At the HSE06 level, the (001) surface of BaCu2HfSe4 (I222) (12.7 Å film) shows an ionisation energy of 5.76 eV. According to PBEsol, a (010)-cut slab of chromia (about 8 Å thick) (remark: not the ground state) has an ionisation energy of 4.01 eV. According to HSE06, a (11-20)-oriented surface of hexagonal CaHSBr (#186) (4.3 Å film) has an ionisation energy of 7.67 eV. At the r2SCAN+D3(BJ) level, Bi replacing W (Bi_W) (next to 5 S and 1 Te) in a sheet of ordered WS1.5Te0.5 (1 in 12) (remark: doubtful) shows an ionisation energy of 5.59 eV. According to r2SCAN+rVV10, the (11-20) surface of PbSnSSe (R3m) (8.4 Å film) (remark: doubtful: the cells may differ in a second way, such as a distortion that only some of them made, so their differences needn't come from the stated change) has an ionisation energy of 4.43 eV. According to r2SCAN, a (11-20)-oriented surface of rhombohedral Zn2Cd2Se3Te (#160) (4.2 Å film) has an ionisation energy of 5.91 eV. At the TM level, a (0 1 0)-oriented surface of monoclinic BiCaO3 (#14) (12.0 Å film) shows an ionisation energy of 5.38 eV. At the PBEsol level, a (001)-cut slab of ZrTl2Br6 (about 12 Å thick (on the ordered crystal's own axes), with Cl for the outermost Br) shows an ionisation energy of 6.56 eV. According to GAM, a (11-20)-oriented surface of rhombohedral TlO3Cl (#160) (11.9 Å film) has an ionisation energy of 6.68 eV. At the r2SCAN+D3(BJ) level, a 2D sheet of orthorhombic titanium dichloride (#42) (3 layers) shows an ionisation energy of 4.35 eV. At the r2SCAN+D3(BJ) level, a (1 0 0)-oriented surface of K2NiF4-type dicalcium silicate (3.6 Å film) shows an ionisation energy of 4.51 eV. At the PBEsol level, a (11-20)-oriented surface of hexagonal PtY2As2 (#186) (8.5 Å film) shows an ionisation energy of 3.89 eV. According to r2SCAN+rVV10, a (1 1 0)-oriented surface of tetragonal ordered In0.5Ga0.5Bi (#122) (6.9 Å film) has an ionisation energy of 4.37 eV. At the PBEsol level, the (001) surface of MgY2F8 (C2/m) (4.3 Å film) shows an ionisation energy of 9.36 eV. According to HSE06, the (010) surface of Tl2Cu2ZrS4 (C2/m) (3.7 Å film) has an ionisation energy of 5.78 eV. At the HSE06 level, the (010) surface of Pb4SnS5 (C2/m) (4.1 Å film) shows an ionisation energy of 5.18 eV. According to r2SCAN, a (11-20)-oriented surface of trigonal Al3InAs3Sb (#156) (6.2 Å film) has an ionisation energy of 5.41 eV. At the HISS level, a (0 1 0)-oriented surface of monoclinic Ga2In3AsSb4 (#8) (8.9 Å film) shows an ionisation energy of 5.22 eV. At the HISS level, a (0 1 0)-oriented surface of monoclinic AlCuSSe (#9) (11.5 Å film) shows an ionisation energy of 6.67 eV. According to r2SCAN+D3(BJ)-ATM, a (1 0 0)-oriented surface of orthorhombic In3NP2 (#44) (7.9 Å film) has an ionisation energy of 5.44 eV. According to LDA, a (1 0 0)-oriented surface of orthorhombic PdKH (#63) (5.4 Å film) has an ionisation energy of 3.19 eV. At the r2SCAN level, the (110) surface of Zn2SnO4 (Cmmm) (9.6 Å film) shows an ionisation energy of 6.67 eV. Experiment gives Zn2SnO4 (Fd-3m) an ionisation energy of 7.94 eV. According to r2SCAN+D3(BJ), a sheet of WMoS3Se (C2/m) (2 layers) has an ionisation energy of 5.77 eV. At the PBEsol level, a (1 1 0)-oriented surface of monoclinic TlBeCl3 (#12) (20.4 Å film) shows an ionisation energy of 6.87 eV. According to HSE06+D3, a 2D sheet of monoclinic AlInS3 (#12) (2 layers) has an ionisation energy of 7.60 eV. At the r2SCAN level, the (100) surface of Ga5NP4 (Imm2) (3.7 Å film) shows an ionisation energy of 6.01 eV. At the r2SCAN level, a (001)-cut slab of TiNa2O3 (about 8 Å thick) shows an ionisation energy of 5.30 eV. According to HSE06, a (1 0 0)-oriented surface of tetragonal TlNa2PO4 (#121) (11.2 Å film) has an ionisation energy of 6.42 eV. At the r2SCAN level, the (10-11) surface of BaBi2O6 (P-31m) (3.7 Å film) shows an ionisation energy of 6.70 eV. According to LDA, a (0 0 1)-oriented surface of tetragonal lithium scandium tetrafluoride (#88) (10.0 Å film) has an ionisation energy of 9.34 eV. At the LDA level, the (11-20) surface of SrZnO2 (R-3m) (3.8 Å film) shows an ionisation energy of 5.70 eV. According to optB88-vdW, a 2D sheet of monoclinic LiH2N (#15) (3 layers) has an ionisation energy of 4.52 eV.